Within r2SCAN+rVV10, GeS4 [#5] is found to have a theoretical energy gap of 2.16 eV.
Within r2SCAN, Ca3NiSi6 [R-3m] is found to have a formation energy from the elements of -0.45 eV/atom.
Within r2SCAN, ScHf2N [C2/m] is found to have a density of 10.17 g/cm³, an energy above the lowest-energy combination of other phases of 12 meV/atom, a cohesive energy (E_coh) of 6.47 eV/atom and a total density of states (TDOS) at EF of 0.38 per eV per atom.
MnGeTeO6 [P-31c] was studied in PET-OMat, harmonic, on a structure that the potential relaxed and DFT didn't, where its lowest zone-center optical phonon frequency (MLIP, imaginary shown as negative) equals 68 cm⁻¹, its ω_max(Γ) (MLIP, no LO-TO splitting) equals 692 cm⁻¹, its MLIP-predicted frequency of the softest cell-doubling mode (negative for an unstable mode) equals 45 cm⁻¹, its largest imaginary phonon frequency from a machine-learning potential (given as negative, 0 if none) equals 0 cm⁻¹, its highest phonon frequency from a machine-learned interatomic potential equals 693 cm⁻¹ and its ⟨ωph⟩ (ML potential) equals 380 cm⁻¹.
Within derived from HSE06 under pressure (with r2SCAN's cells and pressures), RhCoO3 [#161] is found to have a drop in the HSE06 lowest direct gap relative to the band gap on expanding the volume by 1% of 1 meV.
ZrAlGaO5 [#2] (spin polarization neglected) was studied in r2SCAN+U, where its average volume per atom equals 11.2 A^3/atom.
Within r2SCAN, CaBe4CN2 [P4/mmm] is found to have an average volume per atom of 8.1 A^3/atom.
A (001) slab of MgB12H9 [#1] was studied in r2SCAN (remark: may be polar), where its specific surface energy equals 0.58 J m-2.